DFT results

rev-vdW-DF2//r2SCAN+rVV10 run on amorphous Al2O3 with 7.2 OH per nm², reaction O-H* + MoCl5 → O-MoCl4* + HCl at a full inhibitor layer of butyl(dimethylamino)dimethylsilane (bound by SiMe2(nBu)(NMe2) + H* → SiC6H15* + C2H7N; 2.7 per nm²), less one molecule per cell,, 1.11 nm² cell (remark: not checked against measurements; one patch of a glass that a learned potential made; the reference layer relaxed to a lower form; the separated products may be too high; the slab has a lower form) finished: overall reaction energy, separated reactants to separated products = -0.44 eV
optB88-vdW//rev-vdW-DF2 run on the reaction SiH* → H* + Si* on Rh(111) precovered with 7.9 CO per nm², 1.01 nm² cell (remark: not checked against measurements) finished: ΔrE for separately adsorbed species = 0.14 eV
PBE0-D3(BJ) on r2SCAN+rVV10 geometries run on amorphous Sc2O3 network, reaction Sc-O + H2O → Sc-OH + H-O of one molecule with one Sc-O bond, lowest among the bonds of this kind examined (remark: the same calculation in r2SCAN+rVV10 missed its lab check on reaction energies; a learned potential made the glass; the search is unsure in glasses with a metal; the attacked bond doesn't fully break) finished: reaction energy relative to the gas-phase molecule and the pristine glass (negative = exothermic) = -0.93 eV
ωB97M-V//r2SCAN+rVV10 run on a-Si3N4 slab terminated by NH2 (4.3 nm⁻²) and NH (4.3 nm⁻²), reaction N-H* + HfCp2Cl2 → N-Hf(C5H5)2Cl* + HCl (HfCp2Cl2 = dichlorobis(cyclopentadienyl)hafnium), surface cell area 1.16 nm² (remark: not checked against measurements; its edge-sharing tetrahedra may be unusually reactive; one patch of a glass that a learned potential made; the slab has a lower form) finished: overall reaction energy, separated reactants to separated products = 0.43 eV
rev-vdW-DF2 run on the reaction CH3NH2* → CH2NH2* + H* on N/Ti-terminated TiN(100) (remark: not checked against measurements) finished: ΔrE for separately adsorbed species = 1.09 eV
rev-vdW-DF2//r2SCAN+rVV10 run on bare C54 TiSi2(001) surface, reaction Hf(NMe2)4 → Hf(NMe2)3* + NMe2* (Hf(NMe2)4 = tetrakis(dimethylamido)hafnium) at a full inhibitor layer of pyridine (bound by pyridine → C5H4N* + H*; 3.8 per nm²), less one molecule per cell,, surface cell area 1.57 nm² (remark: not checked against measurements; the inhibitors move aside, over an unknown barrier; the slab has a lower form) finished: final-state energy with products adsorbed, relative to reactants at infinite separation = 0.90 eV
HSE06-D3(BJ)//r2SCAN+rVV10 run on a-SiO2 with a surface OH coverage of 4.1 per nm², reaction CoCp(CO)2 → Co(C5H5)(CO)* + CO (CoCp(CO)2 = dicarbonyl(cyclopentadienyl)cobalt), surface cell area 1.45 nm² (remark: not checked against measurements; one patch of a glass that a learned potential made; the slab has a lower form) finished: final-state energy with products adsorbed, relative to reactants at infinite separation = 0.97 eV, overall reaction energy, separated reactants to separated products = 1.17 eV, product desorption energy = 0.19 eV
RPBE//rev-vdW-DF2 run on dissociation of adsorbed SiH into adsorbed H and Si on Ru(10-11) (remark: not checked against measurements) finished: ΔrE for separately adsorbed species = -0.23 eV